HF-aided reaction of liquid water with SiH₂(SiH₃)-Br (a cluster model of silicon after a halogen etch) that breaks the Si-Br bond, 3 further explicit waters, etchant at 1 mol/L, associative path by ωB97M-V/SMD//B3LYP-D4 (remark: this method missed its lab check; no saddle was found, so a constrained structure stands in for it) → Gibbs energy of the first transition state relative to the separated reactants (Si-O forms, 25 °C) 32.1 kJ/mol
aqueous Si–O hydrolysis (cluster: SiF₃-OSi(OH)₂F, model for: SiO₂, reagent: H2O, assisting species: H₃PO₄), 3 further explicit waters, etchant at 1 mol/L, associative path by ωB97M-V/SMD//B3LYP-D4 (remark: this method missed its lab check; no saddle was found, so a constrained structure stands in for it) → Gibbs energy of the first transition state relative to the separated reactants (Si-O forms, 25 °C) 38.6 kJ/mol
aqueous-phase germanium–silicon bond oxidation of Ge(SiH₃)(OH)₂-SiH₃ (a model cluster for SiGe) with H₂O₂ as the oxidant and F⁻ present, 3 further explicit waters, etchant at 1 mol/L, its parts already together, multistep oxidation by r2SCAN-D4/SMD//B3LYP-D4 (remark: this method missed its lab check; no saddle was found, so a constrained structure stands in for it) → Gibbs energy of the first transition state relative to the separated reactants (Si-F forms, 25 °C) 40.0 kJ/mol
cleavage of the Ge–O bond in GeH₃-OH by aqueous HF₂⁻, 3 further explicit waters, etchant at 1 mol/L, associative path by r2SCAN-D4/SMD//B3LYP-D4 (remark: this method missed its lab check; no saddle was found, so a constrained structure stands in for it) → Gibbs energy of the first transition state relative to the separated reactants (Ge-F forms and H transfer, 25 °C) 55.6 kJ/mol, Gibbs energy of the second transition state relative to the separated reactants (Ge-O breaks, 25 °C) 29.2 kJ/mol
aqueous cleavage of the Si-N bond of SiF2-NH in the ring SiF2NH(SiH2NH)2 (a cluster model of silicon nitride) by HF with H3O⁺, 3 further explicit waters, etchant at 1 mol/L, its parts already together, associative path by r2SCAN-D4/SMD//B3LYP-D4 (remark: this method missed its lab check; in ωB97M-V/SMD it lies below a neighboring minimum, so is no barrier from that side) → Gibbs energy of the first transition state relative to the separated reactants (Si-F forms and H transfer, 25 °C) 31.5 kJ/mol
the aqueous cleavage of the Si-N bond of Si(NH2)2F-NHSiH3 (a cluster model of silicon nitride) by NH3, 3 further explicit waters, etchant at 1 mol/L, associative path by ωB97M-V/C-PCM//B3LYP-D4 (remark: this method missed its lab check; the vibrations don't confirm a saddle) → Gibbs energy of the first transition state relative to the separated reactants (Si-O forms and H transfer, 25 °C) 54.3 kJ/mol
the aqueous cleavage of the Si-O bond of SiH3-OSiH3 (a cluster model of hydrogen silsesquioxane) by water, 3 further explicit waters, in pure water, associative path by DLPNO-CCSD(T)/CBS//B3LYP-D4 plus ωB97M-V/SMD solvation (remark: this method missed its lab check; in ωB97M-V/SMD it lies below a neighboring minimum, so is no barrier from that side) → Gibbs energy of the first transition state relative to the separated reactants (Si-O forms and 2 H transfers, 25 °C) 101.7 kJ/mol, Gibbs energy of the second transition state relative to the separated reactants (Si-O breaks and 2 H transfers, 25 °C) 101.3 kJ/mol
aqueous GeHF₂-SiH₃ + OH⁻ reaction (Ge–Si cleavage, SiGe cluster model), 3 further explicit waters, etchant at 1 mol/L, associative path by DLPNO-CCSD(T)/CBS//B3LYP-D4 plus ωB97M-V/SMD solvation (remark: this method missed its lab check; no saddle was found, so a constrained structure stands in for it; in ωB97M-V/SMD it lies below a neighboring minimum, so is no barrier from that side) → Gibbs energy of the first transition state relative to the separated reactants (Ge-O forms, 25 °C) 32.2 kJ/mol
Si–O cleavage by H₃PO₄ at SiF₂-O in the SiF₂O(SiH₂O)₂ ring (strained-SiO₂ cluster model, aqueous), 3 further explicit waters, etchant at 1 mol/L, associative path by LC-ωPBE-D3(BJ)/SMD//B3LYP-D4 (remark: this method missed its lab check; in ωB97M-V/SMD it lies below a neighboring minimum, so is no barrier from that side) → Gibbs energy of the first transition state relative to the separated reactants (Si-O forms, 25 °C) 31.2 kJ/mol
aqueous cleavage of the Ti-N bond of Ti(NH2)3-NHTi(NH2)3 (a cluster model of a nitrogen-rich nitride of Ti) by H3PO4, 3 further explicit waters, etchant at 1 mol/L, a path on which the metal first binds the new group by LC-ωPBE-D3(BJ)/SMD//B3LYP-D4 (remark: this method missed its lab check; in ωB97M-V/SMD it lies below a neighboring minimum, so is no barrier from that side; includes the metal's uptake of water; the metal may hold too few waters; forms with a further bridge, which can be much lower, were left out) → Gibbs energy of the first transition state relative to the separated reactants (Ti-O forms, 25 °C) -422.8 kJ/mol
B-O bond-breaking reaction of water with the borosilicate glass model BF₂-OSi(OH)₃ in aqueous solution (aided by H₃PO₄), 3 further explicit waters, etchant at 1 mol/L, associative path by PBE0-D3(BJ)/SMD//B3LYP-D4 (remark: this method missed its lab check; no saddle was found, so a constrained structure stands in for it; in ωB97M-V/SMD it lies below a neighboring minimum, so is no barrier from that side) → Gibbs energy of the first transition state relative to the separated reactants (B-O forms, 25 °C) 7.9 kJ/mol
aqueous cleavage of the Ge-Ge bond of Ge(GeH3)(OH)2-GeH3 (a cluster model of germanium) by two HF, 3 further explicit waters, etchant at 1 mol/L, its parts already together, associative path by LC-ωPBE-D3(BJ)/SMD//B3LYP-D4 (remark: this method missed its lab check; in ωB97M-V/SMD it lies below a neighboring minimum, so is no barrier from that side) → Gibbs energy of the first transition state relative to the separated reactants (Ge-F forms and 2 H transfers, 25 °C) 48.7 kJ/mol
aqueous In(OH)₂(H₂O)-AsH₂ + H₂SO₄ reaction (In–As cleavage, InAs cluster model), 3 further explicit waters, etchant at 1 mol/L, its parts already together, a path on which the metal first binds the new group by ωB97M-V/SMD//B3LYP-D4 (remark: this method missed its lab check; a structure keeps a stray imaginary mode; includes the metal's uptake of water; the metal may hold too few waters) → Gibbs energy of the first transition state relative to the separated reactants (In-O forms, 25 °C) -57.4 kJ/mol
the aqueous cleavage of the Si-O bond of Si(OSiH3)3-OSiH3 (a cluster model of SiO2) by water, 3 further explicit waters, in pure water, associative path by ωB97M-V/SMD//B3LYP-D4 (remark: this method missed its lab check; in ωB97M-V/SMD it lies below a neighboring minimum, so is no barrier from that side) → Gibbs energy of the first transition state relative to the separated reactants (Si-O forms, 25 °C) 58.3 kJ/mol, Gibbs energy of the second transition state relative to the separated reactants (H transfer, 25 °C) 83.6 kJ/mol, Gibbs energy of the third transition state relative to the separated reactants (Si-O breaks and H transfer, 25 °C) 80.2 kJ/mol
Ge–H oxidation reaction of GeH(GeH₃)(OH)-H (a model cluster for germanium) with the HO₂⁻ ion in aqueous solution, 3 further explicit waters, etchant at 1 mol/L, multistep oxidation by ωB97M-V/C-PCM//B3LYP-D4 (remark: this method missed its lab check; no saddle was found, so a constrained structure stands in for it) → Gibbs energy of the first transition state relative to the separated reactants (Ge-O forms, 25 °C) 30.5 kJ/mol
oxidative attack of aqueous HO₂⁻ on the In–P bond of the In(OH)₂(H₂O)–PH₂ cluster model of InP, 3 further explicit waters, etchant at 1 mol/L, multistep oxidation by ωB97M-V/C-PCM//B3LYP-D4 (remark: this method missed its lab check; probably too high, as this functional overestimates saddles with a long O-O bond; includes the metal's uptake of water; the metal may hold too few waters) → Gibbs energy of the first transition state relative to the separated reactants (P-O forms, O-O breaks and 2 H transfers, 25 °C) 60.1 kJ/mol